{"compound": "Rb3Ca2PaO6", "space_group": "C2/m", "method": "r²SCAN", "Bader partial charge averaged over Rb sites [e]": 0.81, "Bader partial charge averaged over Ca sites [e]": 1.56, "Bader partial charge averaged over Pa sites [e]": 2.83, "Bader partial charge averaged over O sites [e]": -1.40}
{"compound": "MgZrPdAg", "space_group": "F-43m", "method": "r²SCAN", "Bader partial charge averaged over Mg sites [e]": 1.56, "Bader partial charge averaged over Zr sites [e]": 1.58, "Bader partial charge averaged over Pd sites [e]": -1.80, "Bader partial charge averaged over Ag sites [e]": -1.34}
{"compound": "Sr3Al3N5", "space_group": "P-1", "method": "r²SCAN", "elastic constant C45 [GPa]": 2.4, "elastic constant C46 [GPa]": -19.9, "elastic constant C56 [GPa]": -11.5}
{"compound": "Sr3Ga2Al3", "space_group": "P63/mmc", "method": "r²SCAN", "absorption cross section per unit volume of a small sphere in water from 400 to 700 nm [μm²/μm³]": 16, "absorption cross section per unit volume of a small sphere in water from 700 to 1350 nm [μm²/μm³]": 5.3}
{"compound": "Zr2Ti3Bi2", "space_group": "C2/m", "method": "r²SCAN", "theoretical E_gap [eV]": 0.00}
{"compound": "Y(CN2)F", "space_group": "Cmcm", "method": "r²SCAN shifted to the HSE06 gap", "a-axis refractive index at 589 nm": 1.81, "refractive index along the b axis at 589 nm": 2.33, "nc(589 nm)": 1.89}
{"compound": "LiRuTeO6", "space_group": "P42nm", "method": "r²SCAN", "Néel transition temperature [K]": 40, "magnetic transition temperature from mean-field theory (MFT) [K]": 71, "Weiss constant θ [K]": -99, "magnon bandwidth [meV]": 15, "spin-wave velocity along the fastest direction [km s⁻¹]": 5.8, "velocity of the slowest spin waves [km s⁻¹]": 2.3}
{"compound": "Ti2NbGe", "space_group": "P4/mmm", "method": "r²SCAN", "real permittivity ε′ at 633 nm": 1.9, "imaginary part of the dielectric function at 633 nm": 26}
{"compound": "CaCuF6", "space_group": "R-3m", "method": "r²SCAN", "magnetic moment at the Cu site [Bohr magnetons]": 0.67, "magnetic moment at the F site [Bohr magnetons]": 0.05}
{"compound": "V5Si", "space_group": "Cmmm", "method": "r²SCAN", "(ρλ)_max (worst transport axis) [×10⁻¹⁶ Ω m²]": 11.0}
{"compound": "Cs3Ca2I2Br5", "space_group": "I4/mmm", "method": "r²SCAN+rVV10 shifted to the HSE06 gap", "n∞": 1.76, "high-frequency relative permittivity": 3.08, "n(589 nm)": 1.79, "long-wavelength birefringence": 0.014, "birefringence at 589 nm": 0.016, "V-number": 31}
{"compound": "YAg2Al2", "space_group": "I4/mmm", "method": "r²SCAN", "unscreened Drude ħω_p [eV]": 5.96, "minimum Drude plasma frequency over polarization directions [eV]": 5.54, "lowest bulk plasmon energy [eV]": 12.32, "quasi-static Q_LSPR (−ε1/ε2) at 633 nm": 0.94, "absorptance averaged over the solar spectrum in the opaque limit [%]": 34, "visible transmittance T_vis at a film thickness of 10 nm [%]": 48}
{"compound": "Ti2Se3", "space_group": "R-3", "method": "r²SCAN", "(ρλ)_max (worst transport axis) [×10⁻¹⁶ Ω m²]": 110, "spin polarization of the current [%]": 26}
{"compound": "CaRhSn2", "space_group": "Cmcm", "method": "r²SCAN", "shear modulus G [GPa]": 38.8, "elastic modulus [GPa]": 99.3, "Poisson's ratio σ": 0.28, "calculated density [g/cm3]": 7.11, "modulus of hydrostatic compression [GPa]": 73.6, "universal anisotropy index A^U": 0.97}
{"compound": "La8SiP3Cl4", "space_group": "R-3m", "method": "r²SCAN+rVV10", "formation energy per atom [eV/atom]": -1.88}
{"compound": "Tl2Sn(PO4)2", "space_group": "P-3", "system": "119Sn Mössbauer spectrum", "method": "r²SCAN", "Sn Mössbauer isomer shift with respect to CaSnO3 or SnO2 [mm/s]": -0.20, "nuclear quadrupole splitting of Sn [mm/s]": 0.05, "principal EFG component Vzz at the Sn site [×10²¹ V/m²]": -0.64, "asymmetry parameter of the electric field gradient at Sn": 0.00}